Computed values

Q: What does detailed balance with unit sticking on r2SCAN+rVV10//rev-vdW-DF2 give for MoI₄/MoSi₂(101̄1) (hexagonal phase, Si termination) (remark: the same calculation in rev-vdW-DF2 missed its lab check on binding energies; the surface itself rearranges)?
A: The log₁₀ of the desorption rate coefficient in s⁻¹ at 200 °C is -19.0, the log₁₀ of the desorption rate coefficient in s⁻¹ at 300 °C is -12.4 and the log₁₀ of the desorption rate coefficient in s⁻¹ at 400 °C is -7.8.

Q: What does HSE06 ΔSCF on r2SCAN geometries give for interstitial O next to interstitial O in β-Si3N4 (P63/m) (charge -2, on the N site with 3 Si at 1.73 to 1.74 Å, atom: O with 2 Si at 1.61 to 1.76 Å, part of the defect) (remark: such values missed their lab check)?
A: The O 1s core-level binding energy shift relative to substitutional O on the N site in charge state +1 is -4.36 eV.

Q: What does optB88-vdW//rev-vdW-DF2 give for Si₃H₈* + I* → SiH₃SiH₂SiH₂* + HI* on Si-terminated Mo₃Si(110) (remark: not checked against measurements; an adsorbate has partly split)?
A: The reaction energy at infinite separation of the adsorbed species is 0.99 eV.

Q: What does transition-state theory on rev-vdW-DF2//r2SCAN+rVV10 give for the reaction O-H* + MoOF4 → O-MoOF3* + HF at a full inhibitor layer of (dimethylamino)trimethylsilane (bound by SiMe3(NMe2) + H* → SiC3H9* + C2H7N; 2.7 per nm²) on amorphous Al₂O₃ surface bearing 7.2 OH groups per nm² (1.11 nm² cell, gas at 10 Pa) (remark: not checked against measurements; one patch of a glass that a learned potential made; the slab has a lower form; with estimated vibrations)?
A: The activation energy for reaction out of the adsorbed state from the Arrhenius equation at 400 °C is 0.90 eV, the log10 of the forward rate constant from the adsorbed state (s⁻¹) at 400 °C is 6.5, the log10 of the backward rate constant (s⁻¹) at 400 °C is 9.2, the E_a,des of the gaseous product at 400 °C (Arrhenius) is 0.18 eV, the log10[k_des(product) (s⁻¹)] at 400 °C is 12.8 and the log10 of the reactive uptake coefficient at 400 °C is -7.7.

Task: estimate the ωB97M-V/SMD//B3LYP-D4 result for neutral Si–N hydrolysis of Si(OH)₂F-NHSiH₃ (Si3N4 cluster model) in water (3 further explicit waters, in pure water, associative path) (remark: this method missed its lab check).
Answer: electronic energy of the reactant complex relative to the isolated reactants -43.5 kJ mol⁻¹, electronic energy of TS1 (Si–O bond formation) relative to the isolated reactants -21.2 kJ mol⁻¹, electronic energy of the first intermediate (adduct) relative to the separated reactants -27.6 kJ mol⁻¹, E_el(TS2, H transfer) − E_el(separated reactants) -14.5 kJ mol⁻¹, electronic energy of the adduct intermediate IM2 with respect to the separated reactants -13.9 kJ mol⁻¹ and electronic energy of the third saddle point (H transfer) relative to the separated-reactant limit -1.3 kJ mol⁻¹

Task: estimate the CCSD(T)//ωB97X-D3(BJ) result for gaseous CF3C≡CH (name: 3,3,3-trifluoropropyne) (remark: the ion is at best metastable).
Answer: adiabatic electron affinity -0.16 eV

Q: What does GGA-PBEsol give for Pd₃Bi₂S₂ (I2₁3) (r2SCAN structure)?
A: The Sharvin conductance per unit area through the (001) plane is 0.250 ×10¹⁵ S/m², the Sharvin conductance per unit area through the (110) plane is 0.252 ×10¹⁵ S/m² and the Sharvin conductance per unit area through the (111) plane is 0.258 ×10¹⁵ S/m².

Q: What does HSE give for B incorporated on the O sublattice in α-beryllium monoxide (remark: this charge state isn't settled)?
A: The r_min(B–Be), charge state q = -3 is 1.70 Å and the off-center displacement of B (charge state -3) is 0.23 Å.

Q: What does HSE06 on r2SCAN geometries give for an In atom (bonded to 5 O; 3.16 Å from the defect) at an O vacancy holding one H (charge +1; as H on metal; the missing O was bonded to 1 In, 1 Ga and 1 Zn; nearest metals Zn at 1.9 Å, In at 2.2 Å, Zn at 2.7 Å, Ga at 2.9 Å and In at 3.2 Å) in InGaZnO₄ in a low-density amorphous state at 5.24 g/cm³ (remark: such values missed their lab check, which had only other elements; a learned potential made the glass)?
A: The indium-115 quadrupolar coupling C_Q is 170 MHz.

Q: What does HSE give for Fe incorporated on the Ga sublattice in beta-gallia (on the Ga site with 6 O neighbours at a mean 2.00 Å, net spin 4 μB at charge +1 and 5 μB at charge 0) (remark: the spin is unsure; from an extrapolated curve; such values missed their lab check)?
A: The Franck–Condon shift d_FC in charge state +1, from the geometry of charge state 0 is 0.96 eV and the S (q = +1, from the q = 0 geometry) is 21.

Q: What does transition-state theory on rev-vdW-DF2//r2SCAN+rVV10 (no better than guessing on published processes) give for the initial uptake of (benzene)(1,3-cyclohexadiene)ruthenium after the inhibitor bis(dimethylamino)dimethylsilane (100 Pa; a layer with a one-molecule gap in each cell wherever it stays) on clean TiN(100) vs. a-SiO₂ with 4.1 OH/nm² (precursor at 10 Pa) (remark: this method missed its lab check on sticking probabilities; first steps on ideal surfaces, not a film's selectivity; one patch of a glass that a learned potential made; the slab has a lower form; this approach missed its lab check on selectivity; uptake on SiO2 is rough; uptake on TiN(100) is rough)?
A: The decimal log of the ratio of uptake rates on TiN(100) and on SiO₂ at 150 °C is 20.6.

Q: What does rev-vdW-DF2//r2SCAN+rVV10 give for initially clean NiSi(010) (Pnma setting, b the shortest axis) after adsorption of 14.2 F/nm² (1.13 nm² cell) (remark: a rebuilt layer, which a real surface needn't reach; the starting surface has a lower form)?
A: The vacuum level relative to the Fermi level is 6.39 eV and the ΔΦ relative to the unmodified surface is 1.52 eV.

Q: What does transition-state theory on rev-vdW-DF2//r2SCAN+rVV10 give for the reaction Mo(PhEt)2 → C16H19Mo* + H* (by C-H scission; Mo(PhEt)2 = bis(ethylbenzene)molybdenum) at a full inhibitor layer of butanethiol (bound by BuSH → C4H9* + S* + ½ H2; 2.7 per nm²) on bare (110) face of tungsten (1.48 nm² cell, gas at 10 Pa) (remark: not checked against measurements; a structure isn't fully relaxed; an unconfirmed saddle; the inhibitors move aside, over an unknown barrier; with estimated vibrations)?
A: The log10 of the reactive uptake coefficient at 250 °C is -10.3.

Task: estimate the HSE06+rVV10 on r2SCAN+rVV10 geometries result for Ni adatom on a free-standing 1T-TiS₂ monolayer containing a single top-layer S vacancy (remark: the same calculation in r2SCAN+rVV10 missed its lab check).
Answer: E_b at the lowest-energy site, relative to the free atom (positive = bound) 3.50 eV, transition-state energy relative to the isolated atom, for passage through the sheet -1.79 eV, ΔE at the most stable site, relative to an adatom on the defect-free sheet 0.03 eV and energy difference between the penetration transition state and an adatom on the pristine sheet, positive if the transition state is higher 1.74 eV

Task: estimate the GGA-PBEsol result for a substitutional Ge dopant in aluminium (remark: this method missed its lab check).
Answer: one third of the trace of the isotropic elastic dipole tensor, Tr(P)/3 (positive if the defect expands the lattice) 0.9 eV

Q: What does LDA on r2SCAN+rVV10 geometries give for Gd_Al at the 180° domain wall parallel to (101̄0) in hexagonal wurtzite AlN (the zigzag inversion boundary IDB*, charge 0, one defect per 93 Å² of wall) (remark: not checked against measurements)?
A: The trapping energy of the defect at the domain wall, positive if attractive is 0.028 eV and the defect energy offset between the two domains, magnitude is 0.000 eV.

Q: What does transition-state theory on ωB97M(2)//PBE0-D3(BJ) with Lindemann falloff give for the gas-phase reaction CH3NCHC(CH2)OH → CH3NCHCCH + H2O (remark: the same calculation in ωB97M-V missed its lab check on main-group rates)?
A: The log10 of the rate constant in s⁻¹ at 300 °C in 100 Pa of N₂ is -17.4.

Task: estimate the RPBE//rev-vdW-DF2 result for the reaction CO* → C* + O* on Si-terminated C54-TiSi2(111) precovered with 13.2 Si per nm² (1.36 nm² cell) (remark: the surface itself rearranges; the search may have missed a lower arrangement of the layer).
Answer: energy barrier for the surface reaction from the adsorbed initial state 0.36 eV, reverse barrier referenced to the products adsorbed separately 1.65 eV and E_TS − E(gas-phase reactant) 0.32 eV

Task: estimate the HISS result for near-interfacial C-site Si in the SiO₂/4H-SiC(112̄0) system (3.7 Å into the 4H-SiC from interface 2, at a site bonded to 4 Si) (remark: one site in one model; shallow levels aren't counted; includes a wider rearrangement of the stack; its depth differs with its charge).
Answer: stable charge state at the VBM of 4H-SiC 4 e and lowest-formation-energy charge state at the 4H-SiC conduction band minimum 0.00 e

Q: What does ωB97M-V without VV10//ωB97X-D3(BJ) give for gaseous AlH(NH2)2 (name: diamidohydridoaluminium) (remark: not checked against measurements)?
A: The isotropic static electronic polarizability is 6.86 Å^3.

Task: estimate the rev-vdW-DF2 result for an adlayer of SiH3 on Mo(111) (1.2 nm² cell) (remark: lies above a mixture of thinner and denser layers in rev-vdW-DF2).
Answer: Φ(θ = 4.2 nm⁻²) 4.30 eV and average QTAIM (Bader) charge per adsorbate at 4.2 nm⁻² -0.61 e

Q: What does PBEsol on HSE06 geometries give for the model's 2 Si atoms bonded to two Ge and two O in the Si0.75Ge0.25 in a stack of HfO₂/SiO₂/Si₀.₇₅Ge₀.₂₅(001) (channel strained to Si) (remark: atoms' shifts narrowly missed their lab check; one small model of the interface; the alloy is an ordered stand-in; the frozen core made Si's shifts 12% too large in test molecules)?
A: The mean Si 2p chemical shift (initial state) from the average binding energy in the bulk-like Si₀.₇₅Ge₀.₂₅ region is 0.97 eV, the lower end of the range of initial-state Si 2p binding energy shifts from the average line inside the Si₀.₇₅Ge₀.₂₅ is 0.83 eV and the maximum Si 2p BE shift in the initial-state approximation, referenced to the mean BE inside the Si₀.₇₅Ge₀.₂₅ is 1.10 eV.

Task: estimate the HSE result for La incorporated on the Y sublattice in YAl₃N₄ (Cm) (an ordered alloy, with the pure elements as reservoirs) (remark: a hybrid suits this metal reservoir poorly; not checked against measurements).
Answer: ΔH_f (E_F = E_VBM + E_g/2) 1.79 eV, favored charge state for the Fermi level at the gap center 0.00 e, formation energy (charge +1, Fermi level at VBM) 1.28 eV and formation energy (charge 0, Fermi level at VBM) 1.79 eV

Q: What does r2SCAN+rVV10 give for the reaction HfCp(NMe2)3 → C11H22HfN3* + H* (by C-H scission; HfCp(NMe2)3 = (cyclopentadienyl)tris(dimethylamido)hafnium) at a full inhibitor layer of ethanethiol (bound by EtSH → C2H5S* + ½ H2; 6.3 per nm²), less one molecule per cell, on bare (0001) face of ruthenium (1.57 nm² cell) (remark: not checked against measurements; an unconfirmed saddle; the inhibitors move aside, over an unknown barrier)?
A: The apparent activation energy relative to the separated reactants is 1.28 eV, the barrier height measured from the adsorbed state is 2.06 eV and the ΔE‡ shift of the TS level by the inhibitor (inhibited − uninhibited, best site on each) is 4.33 eV.